r2SCAN+rVV10 run on triclinic Bi₂ZnTiO₆ (space group P1) finished: total magnetic moment per atom = 0.00 Bohr magnetons per atom
DFT (r2SCAN) run on KAgF4 (space group I4/mcm) finished: total magnetic moment per atom = 0.00 Bohr magnetons per atom
DFT (PBE) run on orthorhombic CeMg₂ZnIn₃ (space group Fmm2) finished: total magnetic moment per atom = 0.00 Bohr magnetons per atom
r2SCAN+rVV10 run on monoclinic K₂S₂O₅ (space group P2₁/m) finished: total magnetic moment per atom = 0.00 Bohr magnetons per atom
DFT (PBE) run on monoclinic LiGd₂RuO₆ (space group P2₁/c) finished: total magnetic moment per atom = 1.10 Bohr magnetons per atom
DFT (r2SCAN) run on tetragonal TiFe₂Ge₂ (space group I4/mmm) finished: total magnetic moment per atom = 1.12 Bohr magnetons per atom
DFT (r2SCAN) run on rhombohedral Mg₃N₂ (space group R3̄c) finished: total magnetic moment per atom = 0.00 Bohr magnetons per atom
vdW-DF-cx run on K3Ba2CaBi3 (space group Imm2) finished: total magnetic moment per atom = 0.00 Bohr magnetons per atom
DFT (r2SCAN) run on SrFeRhAs2 (space group I-4m2) finished: total magnetic moment per atom = 0.00 Bohr magnetons per atom
DFT (r2SCAN) run on cubic Sr₂SiS₄ (space group Fd3̄m) finished: total magnetic moment per atom = 0.00 Bohr magnetons per atom
r2SCAN+rVV10 run on monoclinic Ni₂ZrS₄ (space group C2/m) finished: total magnetic moment per atom = 0.00 Bohr magnetons per atom
DFT (r2SCAN) run on hexagonal Ba₇BrClF₁₂ (space group P6̄) finished: total magnetic moment per atom = 0.00 Bohr magnetons per atom
DFT (r2SCAN) run on NbCoGe (space group Pnma) (remark: the magnetic order is undecided) finished: total magnetic moment per atom = 0.00 Bohr magnetons per atom
r2SCAN+U run on orthorhombic Li₂Fe₃VO₈ (space group Imm2) finished: total magnetic moment per atom = 0.36 Bohr magnetons per atom
DFT (r2SCAN) run on tetragonal Ba₂Sr₂Cu₃FeO₈ (space group P4̄m2) finished: total magnetic moment per atom = 0.00 Bohr magnetons per atom
DFT (r2SCAN) run on LaCo2Al3 (space group Cmcm) finished: total magnetic moment per atom = 0.00 Bohr magnetons per atom